- BaCu(CO3)F2 in Pbcm: r²SCAN+U+rVV10 incompressibility 78 GPa
- Sc2CuAl3 in R-3m: r2SCAN incompressibility 101 GPa
- Ge5Te6 in R-3m: PBEsol incompressibility 44 GPa
- Zr3Al in I4/mmm: r2SCAN incompressibility 99 GPa